First-principles data

HSE06 gives trigonal EuMn2P2 [P-3m1, #164] (constrained to the EuMn2As2 lattice) a magnetization M of 3.4 μ_B/atom.
r2SCAN+D3(BJ)-ATM predicts that CaZnVO4 [Imma] has a magnetization M of 0.1 μ_B/atom.
SOGGA predicts that orthorhombic TiCrSn2O8 [Immm, #71] has a magnetization M of 0.2 μ_B/atom.
PBEsol+U gives La2FeAlO6 [I4/m] (+3% biaxial strain in the (001) plane) (remark: not the ground state) a magnetization M of 0.5 μ_B/atom.